DFT results

When In8AlGaAs10 (space group Pm) is calculated with PBE0 (remark: doubtful: it includes the strain energy of another functional's geometry), the energy of mixing from In4GaAs5 and In4AlAs5 in the R3m structure is 0.375 meV/atom.